Computed values

crystal, system, theory, remark, change in adsorption energy from the clean surface (positive if weaker) [eV]
atomic H adsorbed on Mo(110) precovered with 1.1 PhEt per nm², "1.75 nm² cell, PhEt: ethylbenzene", rev-vdW-DF2, this method missed its lab check on clean surfaces; the clean surface's cell may differ in width, 0.01
atomic O adsorbed on Ru(0001) precovered with 0.6 cymene per nm², "1.59 nm² cell, cymene: p-cymene", rev-vdW-DF2, this method missed its lab check on clean surfaces; the clean surface's cell may differ in width, -0.07